DFT results

Compound & Symmetry & System & Method & Result \\
\hline
CuNiO2 & C2/m & - & N12 & density of states within about 0.2 eV of the Fermi level 0.322 states/eV per atom; mean Fermi velocity 2.437 10⁵ m/s; spin polarisation near the Fermi level 89.71 %; largest spin moment on one atom 1.046 μB \\
CoSi2Al6 & P-62m & fixed CoGa2Al6 cell & HISS & density of states within about 0.2 eV of the Fermi level 0.288 states/eV per atom \\
chalcostibite CuSbS2 & Pnma & -0.8% uniaxial strain along [010] & HSE & lowest optical phonon at the zone centre (negative if imaginary) 34.23 cm⁻¹ \\
Sc3N2S & Immm & - & GGA-PBEsol & density of states within about 0.2 eV of the Fermi level 0.224 states/eV per atom; shear modulus (Hill average) 110.2 GPa; Young's modulus (Hill average) 268.6 GPa; Poisson's ratio (Hill average) 0.219; longitudinal speed of sound in a polycrystal 8.619 km/s; transverse speed of sound in a polycrystal 5.168 km/s \\